| compound | symmetry | system | theory | remark | result |
|---|---|---|---|---|---|
| Al<sub>5</sub>Ni<sub>2</sub>(001) | C2/c | film 9.9 angstroms in thickness | PBEsol | - | mean NN distance 2.393 Å; film thickness t from the outermost nuclear positions 8.604 Å; minimum distance between any two atoms 2.273 Å |
| Ru<sub>2</sub>Ba<sub>3</sub>NaO<sub>9</sub> | P-3m1 | Ca substituting for Ba (site 1 of 2), substituted fraction x = 1/6 | r²SCAN | - | a 5.688 Å; lattice constant c 7.133 Å; avg. dopant–NN distance (12 neighbors) 2.797 Å; ΔV<sub>atom</sub>/V<sub>atom</sub> -1.601 % |
| In<sub>2</sub>La<sub>6</sub>Sb(10-10) | P-62m | film 15.1 angstroms in thickness | PBEsol | - | surface energy per unit area 0.95 J m⁻² |
| AgPd<sub>2</sub>Sr<sub>2</sub> | P4/mbm | - | WC | doubtful: it includes the strain energy of another functional's geometry | ΔE<sub>f</sub> -0.49 eV atom⁻¹ |
| SnPdS<sub>4</sub> | P2/m | - | rVV10 | doubtful: it relaxed to a cell whose proportions differ from the given one's by over 8% | volume per atom 20.9 Å³ per atom |
| FeMn<sub>3</sub>Ni<sub>4</sub> | I4/mmm | - | HSE06 | - | mean density of states in a window of roughly ±0.4 eV centred on E<sub>F</sub> 0.272 states/eV per atom; spin polarisation near the Fermi level -18.20 %; largest single-site spin moment (m<sub>max</sub>) 3.994 μ_B |
| NbS2 | P-6m2 | sheet, 2 layers | vdW-DF-C09 | - | cleavage energy E<sub>cl</sub> 0.55 J m⁻² |
| IrRu | Cm | Pt substituting for Ru (site 5 of 5), substituted fraction x = 1/15 | MACE-MPA-0 (machine-learned potential) | - | energy of substitution 0.28 eV |
| InCuRhNb(110) | F-43m | film 4.4 angstroms in thickness | HSE06 | - | theoretical energy band gap 0.00 eV |
| CaSrNI(11-20) | R-3m | film 9.6 angstroms in thickness | r²SCAN | - | VBM depth below vacuum 3.32 eV |
| InSbO3 | R3m | (11-20) surface, 8.9 Å film | HSE06 | - | EA 3.70 eV |
| diiron carbide(010) | Pbcm | film 7.3 angstroms in thickness | GAM | - | work function Φ 4.62 eV |
| CaY2ZrAs4 | P2/m | La substituting for Ca, 1 in 4 | BEEF-vdW | doubtful: it includes the strain energy of another functional's geometry | energy of substitution -0.75 eV |
| GaTi<sub>3</sub>C(101) | P4/mbm | film 11.8 angstroms in thickness | HSE06 | - | theoretical energy band gap 0.00 eV |
| Al<sub>2</sub>Cu<sub>3</sub>(10-11) | R-3m | film 4.7 angstroms in thickness | r²SCAN | - | work function Φ 4.31 eV |
| AsSeCl | C2/m | atomically thin sheet, 1 layer thick | r²SCAN+D3(BJ) | - | VBM depth below vacuum 6.26 eV |
| Sn<sub>2</sub>GeTe<sub>3</sub>Se | Cm | - | r²SCAN | - | bulk elastic modulus 36 GPa |
| Fe2Co3Pd3 | P3m1 | - | r²SCAN | - | stiffness matrix element C13 118.6 GPa; stiffness matrix element C33 337.3 GPa; stiffness matrix element C44 58.67 GPa; largest single-site spin moment (m<sub>max</sub>) 3.177 μ_B; ν (Hill average) 0.352; longitudinal wave speed c<sub>L</sub> in a polycrystal 5.183 km/s |
| CdHg5STe5 | Cm | neutral Te-on-Hg antisite (site 5 of 5), 36-atom cell, from the pure elements | r²SCAN | - | defect formation energy 1.63 eV |
| AlCo<sub>2</sub>Zr<sub>2</sub> | P4/mbm | - | HSE06 | - | mean density of states in a window of roughly ±0.2 eV centred on E<sub>F</sub> 0.561 states/eV per atom |
| Zr2TiPdNi3As4 | Pm | Rh substituting for Pd, 1 in 4 | PBEsol | - | theoretical highest occupied to lowest unoccupied eigenvalue gap 0.000 eV |
| zinc metastannate | Pnc2 | neutral missing O atom (site 4 of 4), 40-atom simulation cell, with respect to the elemental phases | HSE06 | doubtful: it includes the strain energy of another functional's geometry | defect formation energy 3.30 eV |
| HgFr<sub>2</sub>F<sub>2</sub>Cl<sub>2</sub>(001) | I4/mmm | film 8.0 angstroms in thickness | r²SCAN+D3(BJ)-ATM | - | EA 2.81 eV |
| ordered BaAl<sub>2</sub>Si<sub>1.5</sub>Ge<sub>0.5</sub> | P-4m2 | neutral missing Si atom (5-fold site), 30 atoms per supercell | LDA | - | mean density of states in a window of roughly ±0.4 eV centred on E<sub>F</sub> 0.383 states/eV per atom |
| CuRuYLa | - | film with its surfaces parallel to the (110) planes, with a thickness of about 7 Å | rMS-RPBEl | - | work function Φ 3.00 eV |
| Ru<sub>2</sub>MnAs(110) | Fm-3m | film 6.3 angstroms in thickness | r²SCAN | - | mean density of states in a window of roughly ±0.2 eV centred on E<sub>F</sub> 0.690 states/eV per atom; spin polarisation near the Fermi level 22.33 %; largest single-site spin moment (m<sub>max</sub>) 3.930 μ_B |
| MoSeTe | Pnnm | - | rVV10 | - | ΔE<sub>f</sub> -0.38 eV atom⁻¹ |
| palmierite-type Mo<sub>2</sub>PbK<sub>2</sub>O<sub>8</sub> | - | - | r²SCAN | doubtful | effective mass of electrons 1.54 m_e |
| CrHfS<sub>2</sub>Te<sub>2</sub> | P2/m | - | rev-vdW-DF2 | - | volume per atom 23.2 Å³ per atom |
| CdPdLa | P31m | neutral interstitial Pd, 27-atom simulation cell, with respect to the elemental phases | r²SCAN | - | defect formation energy 0.62 eV |
| FeMn<sub>4</sub>Ta<sub>5</sub>(110) | P4/mmm | film 6.4 angstroms in thickness | HISS | - | theoretical energy band gap 0.00 eV |
| calcium orthostannate | Pbam | Rh substituting for Ca, substituted fraction x = 1/8 | PBEsol | - | a 5.705 Å; b-axis length 9.639 Å; lattice constant c 3.252 Å; avg. dopant–NN distance (7 neighbors) 2.393 Å; ΔV<sub>atom</sub>/V<sub>atom</sub> -1.062 % |